| formula | space group | system | functional | Bader charge on Be in the most stable configuration [e] | Be magnetic moment in the lowest-energy configuration [μ_B] | relaxation volume Ω_rel of the lowest-energy state [Å3] | minimum Be-Ir distance in the ground state [Å] |
|---|---|---|---|---|---|---|---|
| Ir | Fm-3m | Be migration by the vacancy mechanism, on Ir's site, paired with a vacancy of Ir | r²SCAN | 1.62 | 0 | -8.9 | 2.65 |